Calculated properties

Crystal, Symmetry, Method, Result
Br4 C1 Hg4, I4/mmm, PBE, density 8.921 g/cm³; mean distance to the nearest neighbour 2.729 Å; lattice constant a 5.060 Å; lattice constant c 16.49 Å; mean distance from the Hg site to its first shell of neighbours 2.488 Å
La1 O6 Sr2 Ti1, Fm-3m, r2SCAN, density 4.986 g/cm³; mean distance to the nearest neighbour 2.191 Å; lattice constant a 8.482 Å; mean distance from the Ti site to its 6 nearest neighbours 1.943 Å